DFT results

MoNiGa (I4mm), on the lattice of TaNiGa
functional: r²SCAN
remark: without LO-TO splitting
highest-frequency Γ mode without LO–TO splitting: 220 cm-1

trigonal S (No. 154), strained +3.6% in shear between [1-100] and [11-20]
functional: rVV10
lowest zone-centre optic mode frequency (negative when imaginary): 19.16 cm-1

tetragonal NaAgGa2S4 (No. 82)
functional: r²SCAN+rVV10
ΔE_f: -0.92 eV/atom

tetragonal Ba2InO3F (No. 129), -2% (001) biaxial strain
functional: evGW@r²SCAN
theoretical minimum direct band gap: 5.353 eV

B4P3N (Imm2), +2% biaxial strain in the (010) plane
functional: r²SCAN+rVV10
volume per atom: 15.3 Å³/atom

tetragonal VRuPt2 (No. 123)
functional: SevenNet-l3i5 (machine-learned potential)
volume per atom: 14.5 Å³/atom

tetragonal ScMnRuSi2 (No. 119)
functional: r²SCAN+rVV10
net magnetization: 0.57 Bohr magnetons per atom

cubic Ca2AuAs (No. 225), at the lattice parameters of Ca2AuSb
functional: HSE
theoretical minimum direct band gap: 0.313 eV

trigonal CsPbInCl6 (No. 149), uniaxial strain ε = -0.8% along [11-20]
functional: r²SCAN
elastic strain energy: 0.052 meV per atom
longitudinal stress in uniaxial tension (+) or compression (−): -0.056 GPa

monoclinic Mg4ZrSnO8 (No. 10)
functional: r²SCAN
density: 4.578 g/cm^3
avg. NN distance r_NN: 2.032 Å
lattice parameter along the a axis: 5.147 Å
cell length b: 3.093 Å
lattice constant c: 9.913 Å
β (conventional cell): 90.46 degrees

trigonal InGa5P4As2 (No. 156)
functional: GGA-PBEsol
volume per atom: 21.8 Å³/atom

trigonal LaSc2LuO6 (No. 156)
functional: GGA-PBEsol
volume per atom: 12.6 Å³/atom